r-BN [R3m] | LDA | electron effective mass 0.49 m_0
CsAuO [Cmcm], (1 0 0)-oriented surface, 11.6 Å film | r²SCAN | calculated lowest direct bandgap 1.600 eV
ordered K0.25Rb0.75CdCl3 [Im-3m] | MACE-MPA-0 (machine-learned potential) | heat of formation -1.5 eV per atom
ZrSnGeSiO8 [Pm] | WC (remark: doubtful: it includes the strain energy of another functional's geometry) | heat of formation -2.3 eV per atom
Mg2CdZn3O6 [R3] | r²SCAN | elastic-constant Debye temperature TD 404.2 K
ordered Sc0.5In0.5N [R-3m] | PET-OMat-S (machine-learned potential) | average volume per atom 12 Å³ per atom
WMoIrCo2Cu3 [Pm] | MS2 (remark: doubtful: it includes the strain energy of another functional's geometry) | alloy formation enthalpy from the Amm2 parent compounds WMoIrCo5 and WMoIrCu5 74.58 meV/atom
4H-SnS2 [P63mc], sheet, 1 layer | HSE06 | E_vac − E_CBM 5.0 eV [experimental value: SnS2 (P-3m1): electron affinity 4.16 eV (single crystal, 300 K, slight surface contamination, possible band bending, XPS and IPES)]
Zr2NbCN2 [Imm2], (010) surface, 4.5 Å film | GGA-PBEsol | surface energy σ 1.7 J/m²
body-centered cubic Li, La_Li, 1 in 54 | GGA-PBE | energy of substitution 0.8 eV
Zr2Sc4VTe2 [Amm2] | LDA | average volume per atom 21 Å³ per atom
Al4SiO8 [C2/m], (0 0 1)-oriented surface, 22.1 Å film | GGA-PBEsol | calculated lowest direct bandgap 2.670 eV [experimental value: bulk Al4SiO8 (mullite, Pbam): band gap 7.7 eV (single crystal, 2:1-mullite)]